Q: What does r2SCAN give for Ga2S4Sn (Cccm)?
A: The pressure coefficient of the band gap dE_g/dP is -86.9 meV/GPa, the computed V(dE_g/dV) is 3.56 eV, the computed direct-gap volume deformation potential a_V is 1.79 eV and the bulk modulus of elasticity is 41.0 GPa.

Task: estimate the r2SCAN result for Dy2S5Sn (Pbam) (remark: 4f levels left out).
Answer: pressure coefficient of the band gap dE_g/dP 10.8 meV/GPa, computed V(dE_g/dV) -0.92 eV, computed direct-gap volume deformation potential a_V -1.21 eV and bulk modulus of elasticity 85.0 GPa

Q: What does r²SCAN+rVV10 give for ordered InSe0.75S0.25 (Pmn21)?
A: The pressure coefficient of the band gap dE_g/dP is -480 meV/GPa, the computed V(dE_g/dV) is 6.57 eV and the bulk modulus of elasticity is 13.7 GPa.

Task: estimate the r²SCAN+U result for CaCoO3 (P-1).
Answer: pressure coefficient of the band gap dE_g/dP -12.4 meV/GPa, computed V(dE_g/dV) 0.81 eV, computed direct-gap volume deformation potential a_V 0.31 eV, d(log moment)/d(log volume) 0.41 and bulk modulus of elasticity 65.5 GPa